LiICl4 [P21/c]
functional: r2SCAN+rVV10
exfoliation energy without relaxing the layer: 13.6 meV/Å²
layer spacing in the crystal: 5.40 Å
shortest contact between layers: 3.55 Å